| crystal | symmetry | case | method | remark | result |
|---|---|---|---|---|---|
| Dy5Se4 | R-3m | (10-110) surface | DFT (r2SCAN) | on (1 0 −1 10), with the saddle 0.14 eV below the gas | r2SCAN H₂(g) dissociative chemisorption barrier 0 eV |
| Th₂Mn₁₂P₇(101̄0) slab | P6̄, no. 174 | - | the study of a molecule's splitting in DFT (r2SCAN, on a path from the gas that only a learned potential relaxed) | on the Mn2P side of (10−10) | r2SCAN H₂(g) dissociative chemisorption barrier 0 eV |
| SnMoO₂(001) slab | C2/m, no. 12 | - | DFT (r2SCAN) | on the O side of (001), next to Mo and O | r2SCAN H₂(g) dissociative chemisorption barrier 0.963 eV; energy of dissociatively adsorbed H₂ with adjacent fragments, using the r²SCAN functional 0.36 eV; r²SCAN transition state energy for dissociative chemisorption of H₂ 0.96 eV |
| hexagonal perovskite Ba₅Nb₄O₁₅(011̄3) slab | - | - | DFT (r2SCAN) | on (01−13), next to Ba and O | r2SCAN H₂(g) dissociative chemisorption barrier 0.409 eV; H₂ dissociation barrier relative to the adsorbed molecule at the r2SCAN level 0.54 eV; r²SCAN transition state energy for dissociative chemisorption of H₂ 0.41 eV; energy of dissociatively adsorbed H₂ with adjacent fragments, using the r²SCAN functional 0.40 eV |
| hexagonal Gd2O3 | P-3m1 | (01-11) surface | DFT (r2SCAN) | on (01−11), next to Gd and O | r2SCAN H₂(g) dissociative chemisorption barrier 0.15 eV; H₂ dissociation barrier relative to the adsorbed molecule at the r2SCAN level 0.24 eV; r²SCAN transition state energy for dissociative chemisorption of H₂ 0.15 eV; energy of dissociatively adsorbed H₂ with adjacent fragments, using the r²SCAN functional -0.03 eV |
| ordered Hg₀.₇₅Cd₀.₂₅Te(100) slab | P4̄3m, no. 215 | - | DFT (r2SCAN) | on (100), nearest to Hg and Te | r2SCAN H₂(g) dissociative chemisorption barrier 1.563 eV; energy of dissociatively adsorbed H₂ with adjacent fragments, using the r²SCAN functional 0.97 eV; r²SCAN transition state energy for dissociative chemisorption of H₂ 1.56 eV |
| LaCu₅Sn(0001) slab | P6₃/mmc, no. 194 | - | DFT (r2SCAN) | on (0001), next to Cu and La | r2SCAN H₂(g) dissociative chemisorption barrier 0.14 eV; H₂ dissociation barrier relative to the adsorbed molecule at the r2SCAN level 0.26 eV; r²SCAN transition state energy for dissociative chemisorption of H₂ 0.14 eV |
| Mg₄Ag₅In(001) slab | P4/mmm, no. 123 | - | DFT (r2SCAN) | on the In side of (001), nearest to In | r2SCAN H₂(g) dissociative chemisorption barrier 0.802 eV; energy of dissociatively adsorbed H₂ with adjacent fragments, using the r²SCAN functional 0.38 eV; r²SCAN transition state energy for dissociative chemisorption of H₂ 0.80 eV |
| Mg7In2 | C2/m | (310) surface | DFT (r2SCAN) | on (310), next to Mg | r2SCAN H₂(g) dissociative chemisorption barrier 0.868 eV; r²SCAN transition state energy for dissociative chemisorption of H₂ 0.87 eV; energy of dissociatively adsorbed H₂ with adjacent fragments, using the r²SCAN functional -0.39 eV |
| ordered Hf₀.₅Zr₀.₅(101̄1) slab | P6̄m2, no. 187 | - | the study of a molecule's splitting in DFT (r2SCAN, on a path from the gas that only a learned potential relaxed) | on the Zr side of (10−11) | r2SCAN H₂(g) dissociative chemisorption barrier 0 eV |
| L12 MnPt3 | Pm-3m | (111) surface | DFT (r2SCAN) | on (111), with the saddle 0.01 eV below the gas | r2SCAN H₂(g) dissociative chemisorption barrier 0 eV |
| Sc₆As₂S(310) slab | C2/m, no. 12 | - | DFT (r2SCAN) | on (310), with the saddle 0.01 eV below the gas | r2SCAN H₂(g) dissociative chemisorption barrier 0 eV |